Calculated properties

Formula  Space group  System  Method  Remark  Result
product complex of the gas-phase protolysis Pt(MeCp)(CH3)3 + CH3SH → Pt(CH3S)(CH3)3 + MeCpH  -  singlet; MeCpH: 1-methylcyclopentadiene  ωB97X-D3(BJ)  -  entropy with respect to the infinitely separated reactants (298 K, 1 bar) -180.3 J/(mol K); net charge of the first reactant fragment from Hirshfeld population analysis 0.20 e
uncovered (111) face of aluminum  -  surface Al atom (bonded to 8 Al, and to N of the adsorbate; 0.1 Å above the adsorbate-free surface's top heavy atom; one of 2 alike) beside intact adsorbed NO, adsorbed at a surface density of 0.91 × 10¹⁴ per cm²  r2SCAN on r2SCAN+rVV10 geometries  at best metastable, as a reacted form is lower  initial-state Bader charge of Al (no core hole) 0.80 e; final-state Bader charge of Al, including the core-hole charge -0.42 e
MgO  -  substitutional manganese impurity at the magnesium site, charge +1, spin 2, about D4h symmetry, nucleus: Mg with 6 O at 2.07 to 2.11 Å, 4.24 Å from the atom with the most spin, mean of 2 alike  DFT-HSE06  the isotropic part lacks core polarization  isotropic HFCC of magnesium-25 -0.57 MHz; axial component b of the ²⁵Mg hyperfine tensor (A_∥ = A_iso + 2b) -0.11 MHz
reaction Ti(CH2)* → Ti* + CH2* on Si/Ti-terminated Ti5Si3(0001)  -  -  RPBE//rev-vdW-DF2  the program warned about an electronic state; the saddle has no imaginary mode on a rigid slab  forward activation barrier from the adsorbed reactant 0.05 eV
amorphous indium zinc oxide with an atomic In:Zn ratio of 2:1  -  O atom (of a hydroxyl; neighbours In at 2.21 Å (which has 5 O), In at 2.25 Å (6 O), In at 2.45 Å (6 O); H at 0.975 Å; 0.98 Å from the defect) at interstitial H (charge +1; as a hydroxyl; nearest metals In at 2.6 Å, In at 2.6 Å, In at 2.6 Å, In at 2.7 Å and Zn at 2.8 Å)  HSE06 ΔSCF on r2SCAN geometries  a learned potential made the glass; includes a lasting rearrangement of the glass; without the cell's charged background, about 0.2 eV higher per unit of positive charge  O 1s BE shift vs. mean O BE of the defect-free film 1.93 eV
the reaction Ru(acac)3* → Ru(CH3C(O)CHC(CH2)O)(acac)2* + H* on Ru(10-15) precovered with 4.1 CH3 per nm²  -  1.69 nm² cell, acac: acetylacetonate  rev-vdW-DF2  this method missed its lab check on clean surfaces' barriers; any barrier to entering the layer is left out  apparent activation energy relative to the gas-phase reactant -2.36 eV
AlN  -  substitutional ruthenium impurity at the aluminum site, charge -2, spin 3/2, about C3v symmetry, nucleus: Al with 4 N at 1.88 to 1.89 Å, 5.23 Å from the atom with the most spin  PBEsol on HSE06 geometries  the isotropic part lacks core polarization  isotropic ²⁷Al HFCC 2.76 MHz; ²⁷Al anisotropic hyperfine constant b (A∥ = a + 2b) 0.28 MHz
amorphous gallium zinc oxide with an atomic Ga:Zn ratio of 2:1  -  Zn atom (neighbours O at 1.92, 2.12, 2.23 and 2.32 Å; H at 1.66 Å; nearest metal Ga at 2.90 Å; 1.66 Å from the defect) at interstitial H (charge -1; as H on metal; nearest metals Zn at 1.7 Å, Ga at 1.7 Å, Ga at 3.2 Å, Ga at 3.3 Å and Ga at 3.4 Å)  r2SCAN ΔSCF  not checked against measurements; a learned potential made the glass; usually not the lowest form at this charge; includes a lasting rearrangement of the glass; without the cell's charged background, about 0.2 eV higher per unit of positive charge  Zn 2p BE shift vs. mean Zn BE of the defect-free film 0.44 eV
amorphous gallium zinc oxide with an atomic Ga:Zn ratio of 1:2  -  O atom (neighbours Ga at 1.86 Å (which has 4 O), Ga at 2.01 Å (5 O), Zn at 2.07 Å (4 O), Zn at 2.37 Å (4 O)), defect-free, melt-quenched sample 3, broadened by 1 eV, energy scale aligned to the experimental peak of ZnO  r2SCAN with a full core hole  such values missed their lab check; a learned potential made the glass  O K-edge absorption onset at a cross section of 0.25 Mb 532.11 eV; O K-edge XAS centroid (528–548 eV) 538.55 eV; position of the 1st of 2 absorption peaks at the O K edge 536.8 eV; O K-edge photoabsorption peak location (no. 2 of 2) 541.2 eV
zinc-blende Si0.5Ge0.5  -  vanadium at an interstitial site, an ordered alloy, charge 0, spin 1/2, about C3v symmetry, nucleus: Ge with 4 Si at 2.38 to 2.40 Å, 4.91 Å from the atom with the most spin  DD-PBE0 on HSE06 geometries  the ground state is unsure  Voronoi atomic spin population ρ 0.025 electrons
ZnSe  -  iron at an interstitial site, charge state +1, 3 unpaired electrons, free-carrier scattering neglected, defect concentration 1 × 10²⁰ cm⁻³  PBEsol (partly with r2SCAN force constants) + T-matrix and Boltzmann transport  the same calculation in r2SCAN missed its lab check on dopants that give free carriers; the defect's scattering is probably a little low; leaves out scattering by the defect's spin or reorientation  lattice thermal conductivity κ_L at room temperature for a boundary mean free path of 20 nm 3.16 W/(m K); lattice thermal conductivity κ_L at room temperature for a boundary mean free path of 100 nm 5.67 W/(m K); lattice thermal conductivity κ_L at room temperature for a boundary mean free path of 1000 nm 9.10 W/(m K)
aqueous species PdI(H2O)3⁺  -  square planar, spin multiplicity 1  ωB97M-V/SMD//B3LYP-D4 with no outer waters  -  Wiberg index for the palladium–iodine bond 0.68; lowest Wiberg index between palladium and an aqua ligand 0.20; maximum palladium–water bond order (Wiberg) 0.32
Si2N2O  Cmc21  sinoite structure (lattice parameters c < b < a), tension along [100] under uniaxial stress  DFT-r2SCAN  -  dilatation at 1% applied strain in tension 0.5 %; dilatation at 2.5% applied strain in tension 1.4 %; dilatation at 5% applied strain in tension 2.6 %; dilatation at 7.5% applied strain in tension 3.7 %; dilatation at 10% applied strain in tension 4.7 %; dilatation at 12.5% applied strain in tension 5.8 %
aqueous conversion of [TiO(C3H3O4)(H2O)3]⁺ (distorted octahedral, singlet, ligand bound by 2 carboxyl O, protonated at carboxyl O) to [Ti(C3H3O4)(OH)2(H2O)3]⁺ (octahedral, singlet, ligand bound by 1 carboxyl O, protonated at carboxyl O)  -  balanced by liquid water; ligand, in any protonation state: malonate  PBE0-D3(BJ)/SMD//B3LYP-D4 with no outer waters  not checked against measurements  ΔG° at 25 °C 0.4 kJ mol⁻¹
(110) surface of molybdenum carrying 0.9 Cl per nm² on the terrace  -  etch step *MoOCl + *Cl → MoOCl2(g) (the Mo is an adatom, and takes Cl from the terrace), 1.12 nm^2 surface supercell  r2SCAN+rVV10  not checked against measurements; the open-shell product is less sure  ΔE to the separated products 5.94 eV; desorption energy of the gaseous product relative to its most stable adsorbed state found 5.32 eV
orthorhombic Hf0.5Zr0.5O2(100) film on an amorphous SiO2 substrate  -  O atom (bonded to 2 Si at 1.69 to 1.74 Å, 1 Hf at 2.58 Å and 1 Zr at 2.61 Å; 3.3 Å from the defect's centre; 0.3 Å into the amorphous SiO2 from the interface) at an O vacancy with added Cl (charge +3; 0.5 Å into the amorphous SiO2 from the interface) in a stack  PBEsol ΔSCF on HSE06 geometries  atoms' shifts narrowly missed their lab check; one small model of the interface; the alloy is an ordered stand-in  O 1s chemical shift relative to the same atom in the absence of the defect 0.51 eV; initial-state part of the defect-induced O 1s BE shift (same atom, with vs. without the defect) 0.64 eV; O 1s ΔBE, final-state part (with defect minus without, same atom) -0.13 eV
LuCu2  Imma  single-crystalline, specularity parameter p = 0, average over crystal orientations  RPBE + a Boltzmann size-effect model  not checked against measurements; its bulk resistivity comes from a calculation that missed its lab check  electrical resistivity at T = 295 K for a square cross-section interconnect line with 5 nm width 46.7 μΩ cm; electrical resistivity at T = 295 K for a square cross-section interconnect line with 10 nm width 32.2 μΩ cm; electrical resistivity at T = 295 K for a square cross-section interconnect line with 20 nm width 24.9 μΩ cm; electrical resistivity at T = 295 K for a square cross-section interconnect line with 50 nm width 20.6 μΩ cm
gaseous MoCpBr2  -  name: dibromo(cyclopentadienyl)molybdenum  G0W0@ωB97X-D3(BJ)//ωB97X-D3(BJ)  not checked against measurements  ionization energy of occupied level 13, counted from the highest, degenerate levels grouped 11.1 eV; ionization energy of occupied level 14, counted from the highest, degenerate levels grouped 11.2 eV; ionization energy of occupied level 15, counted from the highest, degenerate levels grouped 11.4 eV; ionization energy of occupied level 16, counted from the highest, degenerate levels grouped 11.8 eV; ionization energy of occupied level 17, counted from the highest, degenerate levels grouped 14.5 eV; ionization energy of occupied level 18, counted from the highest, degenerate levels grouped 14.6 eV
near-interface Si vacancy in SiO2/Si(111)  -  4.7 Å on the Si side of interface 2, site bonded to 4 Si atoms  DFT-HSE06  one site in one model  net spin moment, q = 0 0.00 μ_B; R_min(Si-Si) across the vacancy (charge 0) 2.67 Å
Ti2AlC  P63/mmc  phosphorus at an interstitial site, most stable position, P coordination: 3 Al + 6 Ti, P source: P2(g)  r2SCAN+rVV10 on rescaled r2SCAN geometries  not checked against measurements  solution energy E_sol excluding zero-point energy -1.66 eV; zero-point-corrected dissolution energy (zero-point term from r²SCAN) -1.63 eV
amorphous gallium zinc oxide with an atomic Ga:Zn ratio of 1:1  -  Zn atom (bonded to 4 O; 3.60 Å from the defect) at an O vacancy (charge 0; the missing O was bonded to 2 Ga and 1 Zn; nearest metals Ga at 1.5 Å, Ga at 1.7 Å, Ga at 3.5 Å, Ga at 3.6 Å and Zn at 3.6 Å)  DFT-r2SCAN  not checked against measurements; a learned potential made the glass; includes a lasting rearrangement of the glass; with the core hole its sign may differ  Zn 1s BE shift (initial state only) vs. mean Zn BE of the defect-free film -0.05 eV; change in the atom's initial-state Zn 1s binding energy on introducing the defect 0.10 eV
cubic Y2O3  Ia-3  oxygen–yttrium divacancy, charge -2, spin 1/2, on the Y site with 6 O at a mean 2.28 Å, about C1 symmetry, nucleus: O with 4 Y at 2.25 to 2.35 Å, 2.35 Å from the atom with the most spin  DFT-HSE06  -  smallest-magnitude principal value of the ¹⁷O hyperfine tensor -8.81 MHz; ¹⁷O A-tensor eigenvalue of intermediate magnitude -8.96 MHz; ¹⁷O HFC principal value A_ii (greatest in magnitude) -16.6 MHz; core correction A_1c to the ¹⁷O Fermi-contact hyperfine coupling 1.64 MHz
the transition state of the gas-phase addition WO2Cl2 + SiH3N(CH3)2 → WO(N(CH3)2)(SiH3O)Cl2  -  singlet path  ωB97X-D3(BJ)  -  magnitude of ν_imag 238 cm-1; net charge of the first reactant fragment from Hirshfeld population analysis -0.06 e
CF2 adsorbed on TiN(111), with a full layer of F in the places of the next N  -  coverage 1.08 per nm², intact  vdW-DF2  not checked against measurements; an idealized termination; a bond of the surface opens  E_ad (negative values indicate attraction to the surface) 0.04 eV
amorphous In-Ga-Zn oxide (In:Ga:Zn = 1:3:6)  -  Zn atom (bonded to 4 O; to 5 O without the defect; 3.22 Å from the defect) at interstitial H (charge -1; as a hydroxyl; nearest metals Zn at 2.6 Å, Zn at 2.6 Å, Zn at 2.6 Å, Ga at 2.7 Å and Zn at 2.7 Å)  DFT-r2SCAN  not checked against measurements; a learned potential made the glass; metals trap two of the electrons, and in HSE06 such forms are almost never as stable as charge +1; includes a lasting rearrangement of the glass; without the cell's charged background, about 0.2 eV higher per unit of positive charge; with the core hole its sign may differ  Zn 1s BE shift (initial state only) vs. mean Zn BE of the defect-free film 0.06 eV; change in the atom's initial-state Zn 1s binding energy on introducing the defect 0.54 eV
amorphous Ga-Zn oxide (Ga:Zn = 1:5)  -  Zn atom (bonded to 4 O and 1 H; to 4 O without the defect; 1.78 Å from the defect) at interstitial H (charge -1; as H on metal; nearest metals Zn at 1.8 Å, Zn at 1.8 Å, Zn at 2.6 Å, Zn at 2.8 Å and Zn at 2.8 Å)  LAK on r2SCAN geometries  such values missed their lab check; a learned potential made the glass; usually not the lowest form at this charge  ⁶⁷Zn quadrupole coupling constant (C_Q) 18.4 MHz
amorphous HfO2 with 6.7 OH per nm²  -  reaction O-H* + HfCp(NMe2)3 → O-Hf(C5H5)(NMe2)2* + HNMe2 (first ligand exchange), 1.19 nm² cell  HSE06-D3(BJ)//r2SCAN+rVV10  not checked against measurements; one patch of a glass that a learned potential made  E(separated products) − E(separated reactants) -2.10 eV; energy of the adsorbed products relative to the separated reactants, prior to desorption -2.55 eV; desorption energy of the gas-phase product 0.46 eV
amorphous indium gallium oxide with an atomic In:Ga ratio of 1:5  -  O atom (bonded to 1 In and 2 Ga; 2.76 Å from the defect) at an O vacancy (charge 0; the missing O was bonded to 3 Ga; nearest metals Ga at 1.4 Å, Ga at 1.7 Å, Ga at 2.8 Å, Ga at 3.1 Å and Ga at 3.3 Å)  DFT-r2SCAN  not checked against measurements; a learned potential made the glass; includes a lasting rearrangement of the glass; with the core hole its sign may differ  O 1s BE shift (initial state only) vs. mean O BE of the defect-free film -0.67 eV; change in the atom's initial-state O 1s binding energy on introducing the defect -0.27 eV
ZrC  Fm-3m  V_Zr–O complex, O coordinated to 5 Zr, host C in off-lattice positions, vacancy formation energy included, O referenced to O2 gas and removed Zr to elemental Zr  RPBE on rescaled r2SCAN geometries  not checked against measurements  solution energy E_sol excluding zero-point energy 2.26 eV; zero-point-corrected dissolution energy (zero-point term from r²SCAN) 2.29 eV
thermal ALD of Co on Co(0001) from Co(iPr-amd)2, then B2H6  -  doses: 10 Pa for 2 s then 100 Pa for 10 s, with 5 s purges, iPr-amd: N,N'-diisopropylacetamidinate  a mean-field microkinetic model on optB88-vdW//rev-vdW-DF2 (worse than guessing on published processes)  this model missed its lab check; the precursor already loosens a ligand as it lands; the model has no sink for the precursor's carbon, so any that stays limits growth; saturation is unsure, as dense layers rebuild the surface; no growth of Co, with solid BN favoured; that may be false, as this functional puts deposition too far uphill  net GPC (Co, 100 °C) 0.00 atoms/nm²
4H-SiC  -  substitutional chlorine impurity at the carbon site next to the silicon vacancy, hk configuration, C(h) and Si(k) sites, total magnetic moment 1 μ_B for q = 0 and 0 μ_B for q = -1  DD-r2SCAN  -  charge-state transition level (0/1−) referenced to the VBM 2.10 eV; charge-state transition level (0/1−) under the CBM 1.40 eV
[AsO(C6H4O2)(OH)]²⁻ dianion in the aqueous phase  -  trigonal pyramidal, singlet, ligand bound by 1 phenolic O; ligand, in any protonation state: catecholate  ωB97M-V/SMD//B3LYP-D4 with no outer waters  -  As–ligand phenolic O Wiberg bond index 0.59; As–oxo Wiberg bond index 1.14; WBI of the As–O(hydroxide) bond 0.74